Computed values

## the reaction MoH2(EtCp)2* → MoH2(EtCp)* + (EtCp)* on Mo(110)
harmonic transition-state theory on rev-vdW-DF2 results
remark: this method missed its lab check on barriers; an adsorbate's ring lies on the surface, and has nearly left its metal; it probably has a faster way to split
log10 of the forward rate constant in s⁻¹ (200 °C): 8.8
log10 of the forward rate constant in s⁻¹ (300 °C): 9.5
log10 of the forward rate constant in s⁻¹ (400 °C): 10.0

## *Ir(CH₂CHCH₂)₂ + *O → *Ir(CH₂CHCH₂)(CH₂CHCH) + *OH on Ir(111)
harmonic transition-state theory on rev-vdW-DF2 results
remark: this method missed its lab check on barriers
log10 of the forward rate constant in s⁻¹ (200 °C, per site at unit coverages): 2.2
log10 of the forward rate constant in s⁻¹ (300 °C, per site at unit coverages): 4.0
log10 of the forward rate constant in s⁻¹ (400 °C, per site at unit coverages): 5.3
log10 of the backward rate constant in s⁻¹ (300 °C, per site at unit coverages): 3.2

## CHCCH(CH)O* dissociation into CHCHO* and CHC* on Rh(100)
harmonic transition-state theory on RPBE//rev-vdW-DF2 results
log10 of the forward rate constant in s⁻¹ (200 °C): 7.5
log10 of the forward rate constant in s⁻¹ (300 °C): 8.6
log10 of the forward rate constant in s⁻¹ (400 °C): 9.4
log10 of the backward rate constant in s⁻¹ (300 °C, per site at unit coverages): -0.9

## the reaction N2H4* → 2 NH2* on Ru(0001) precovered with 2.0 tmm per nm², 1.02 nm² cell, tmm: trimethylenemethane
harmonic transition-state theory on rev-vdW-DF2 results
remark: this method missed its lab check on clean surfaces' barriers
log10 of the forward rate constant in s⁻¹ (200 °C): 10.7
log10 of the forward rate constant in s⁻¹ (300 °C): 11.2
log10 of the forward rate constant in s⁻¹ (400 °C): 11.5
log10 of the backward rate constant in s⁻¹ (300 °C, per site at unit coverages): -5.9